DFT results

formula; symmetry; case; theory; remark; E_surf [J m-2]
Pd8AuIn2 intermetallic; C2/m; (001) slab, thickness t = 12.1 Å; DFT-PBEsol; -; 1.63
hexagonal HoH3O3; -; (0001) slab, thickness t = 3.5 Å; PET-OMat-S (machine-learned potential); -; 0.16
Ti4FePd3; P4/mmm; (110) surface, 8.0 Å film; hybrid DFT (HSE06); doubtful: it includes the strain energy of another functional's geometry; 1.94
Rb2NbCl6 (rubidium niobium chloride); Fm-3m; (111) slab, thickness t = 17.2 Å; r2SCAN+SOC; doubtful: it includes the strain energy of another functional's geometry; 0.09
ThCrS3 (thorium chromium sulfide); Pnma; (100) slab, thickness t = 10.6 Å; SevenNet-0 (machine-learned potential); not the ground state; 0.55
Ca3PtAl3Sn2 intermetallic; P-62m; (10-10) slab, thickness t = 6.3 Å; vdW-DF3-opt1; doubtful: it includes the strain energy of another functional's geometry; 1.05
beta-platinum dioxide; -; (100) slab, thickness t = 13.4 Å; SevenNet-l3i5 (machine-learned potential); -; 1.33
MgAgCu2 intermetallic; I-4m2; (100) slab, thickness t = 5.8 Å; DFT-PBEsol; -; 1.31
HfCuGe2 (hafnium copper germanide); P4/nmm; (101) slab, thickness t = 3.5 Å; DFT (r2SCAN); -; 1.50
Sc4Ru3Si (scandium ruthenium silicide); P4/mmm; (110) slab, thickness t = 11.4 Å; SevenNet-l3i5 (machine-learned potential); -; 1.32
Ca4Mg intermetallic; P-421c; (001) slab, thickness t = 11.5 Å; WC; doubtful: it includes the strain energy of another functional's geometry; 0.78
CoNiCu2 intermetallic; P3m1; (11-20) slab, thickness t = 3.7 Å; DFT (r2SCAN); -; 2.14